DFT-r2SCAN predicts that Sr3GaO2 [#59] has a formation energy from the elements of -2.10 eV/atom.
DFT-r2SCAN gives Ac2Si3O9 [#197] a formation energy from the elements of -3.17 eV/atom.
DFT-r2SCAN gives Ca2Mn2C3 [#12] a formation energy from the elements of -0.09 eV/atom.
DFT-r2SCAN gives Cr2N [#162] a formation energy from the elements of -0.44 eV/atom. In the lab, Cr2N (P-31m) shows a formation enthalpy of -114.7 kJ/mol (298 K).
r²SCAN+rVV10 gives GaSnTaS5 [P21/c] a formation energy from the elements of -0.83 eV/atom.
r²SCAN+rVV10 gives PbTiO4 [#65] a formation energy from the elements of -2.15 eV/atom.
r²SCAN+U predicts that Ti2V9O12 [C2] has a formation energy from the elements of -2.33 eV/atom.
DFT-r2SCAN gives Zr3Rh2In3 [P-62m] a formation energy from the elements of -0.70 eV/atom.
DFT-r2SCAN predicts that LaMn2P4 [I4/mmm] has a formation energy from the elements of -0.70 eV/atom.
DFT-r2SCAN gives Sc6ReAs2 [P-62m] a formation energy from the elements of -0.81 eV/atom.
PBE0 predicts that K4Fe3GaO8 [Cc] has a formation energy from the elements of -1.79 eV/atom.
DFT-r2SCAN predicts that TcN [#204] has a formation energy from the elements of -0.12 eV/atom.
r²SCAN+D4 predicts that La2PtBiSb [#187] has a formation energy from the elements of -1.27 eV/atom.
DFT-r2SCAN predicts that Zr7B8N3 [P-3m1] has a formation energy from the elements of -1.33 eV/atom.
DFT-PBEsol predicts that Mn3Si [#223] has a formation energy from the elements of -0.28 eV/atom. Experiment gives Mn3Si (Fm-3m) a formation enthalpy of -137 kJ/mol (298 K).
DFT-r2SCAN gives LiTiO2 [#141] a formation energy from the elements of -2.87 eV/atom.